Calculated properties

compound & symmetry & case & theory & remark & surface energy [J/m²] \\
\hline
monoclinic ordered Zr0.5Ti0.5O2 & P21, #4 & (0 0 1) face, 15.3 Å slab & PBEsol & - & 2.5 \\
tetragonal Ti2Sr3O6 & I4/mmm, #139 & (1 0 1) face, 3.8 Å slab & PET-OMat-S (machine-learned potential) & - & 0.7 \\
orthorhombic Ir5Mn & Cmmm, #65 & (0 1 0) face, 17.0 Å slab & SevenNet-l3i5 (machine-learned potential) & - & 2.4 \\
Pd3Ag2Sn & P2/m & (001) surface, 13.9 Å film & HSE06 & doubtful: it includes the strain energy of another functional's geometry & 0.9 \\
orthorhombic Rh5Sc6Ge & Immm, #71 & (0 0 1) face, 13.7 Å slab & r2SCAN+rVV10 & - & 1.9 \\
monoclinic Cd3MgSSe3 & Cm, #8 & (0 1 0) face, 4.2 Å slab & HSEsol & doubtful: it includes the strain energy of another functional's geometry & 0.3 \\
hexagonal NiRhP & P-62m, #189 & (10-10) face, 20.4 Å slab & r2SCAN+rVV10 & - & 2.0 \\
rhombohedral Ni3Co3W2 & R32, #155 & (10-10) face, 5.8 Å slab & MACE-MPA-0 (machine-learned potential) & - & 2.6 \\
rhombohedral Sn2Pd4Mg & R-3m, #166 & (0001) face, 21.7 Å slab & LDA & doubtful: it includes the strain energy of another functional's geometry & 0.8 \\
tetragonal PtMg2 & I4/mcm, #140 & (1 0 1) face, 18.9 Å slab & rMS-RPBEl & doubtful: it includes the strain energy of another functional's geometry & 1.2 \\
trigonal Ni2TiLaGe2 & P-3m1, #164 & (11-20) face, 8.2 Å slab & SevenNet-l3i5 (machine-learned potential) & - & 1.2 \\
AlB2-type VB2 & - & (10-11) face, 15.6 Å slab & LDA & doubtful: it includes the strain energy of another functional's geometry & 2.7 \\